First-principles data

[PBE0-D3(BJ)//ωB97X-D3(BJ)] the gas-phase dissociation RuH2(PF3)2 → RuH2(PF3) + PF3 (remark: not checked against measurements): bond dissociation energy at 0 K = 1.76 eV
[rev-vdW-DF2] CH* on Zn-precovered Ir(111), 15.5 Zn nm⁻², cell cross-section 1.03 nm^2 (remark: this method missed its lab check on clean surfaces): formation energy (against CH4(g) and H2(g)) = 2.80 eV, change in adsorption energy from the clean surface (positive if weaker) = 2.39 eV
[optB88-vdW//rev-vdW-DF2] surface reaction SiF3CH3* → SiF2CH3* + F* on the Si-terminated MnP-type RhSi(011) surface (axes b < a < c) (remark: not checked against measurements): reaction energy (each species adsorbed separately) = -0.65 eV
[a mean-field microkinetic model on optB88-vdW//rev-vdW-DF2 (worse than guessing on published processes)] thermal atomic layer deposition of ruthenium on the Ru(10-15) surface using Ru(acac)2(CO)2 followed by O3 and then H2, doses: 10 Pa for 2 s then 100 Pa for 10 s then 100 Pa for 10 s, with 5 s purges, acac: acetylacetonate (remark: this model missed its lab check; every site acts as a step edge in the model; the precursor already loosens a ligand as it lands; the model has no sink for the precursor's carbon, so any that stays limits growth; no growth of Ru; that may be false, as this functional puts deposition too far uphill): net Ru growth per cycle (100 °C) = 0.00 atoms/nm²
[r2SCAN+rVV10] Ruddlesden-Popper phase Sr2TiO4, (001)-oriented film under +2% biaxial strain, space group I4/mmm (remark: not checked against measurements): strain energy relative to the stress-free cell = 63.3 meV per formula unit, mean in-plane stress (positive if tensile) = 5.1 GPa
[r2SCAN ΔSCF on r2SCAN+rVV10 geometries] bare (111)-oriented copper surface, C atom (bonded to 3 H and Si; one of 3 alike) of intact adsorbed SiMe3Cl, coverage 1.14 × 10¹⁴ cm⁻² (remark: its lab check passed, but had no case like this; the hole is probably overscreened in this small cell): core-level C 1s binding energy (from the Fermi level, calibrated to one measured line) = 284.39 eV
[HSE06-D3//r2SCAN+rVV10] Hf(NEtMe)4 adsorbed on hydroxylated monoclinic ZrO2(-111), with 4.5 bridging OH per nm², coverage 0.75 per nm², reacted: HfC12H33N4 (with H from the surface, on O and Zr) (remark: not checked against measurements; other products may be lower): reactive adsorption energy from the gas (negative if exothermic) = -2.91 eV
[rev-vdW-DF2] scission of surface-bound CH3OH into surface-bound CH3 and OH on Mo(321) (remark: not checked against measurements): reaction energy (each species adsorbed separately) = -2.30 eV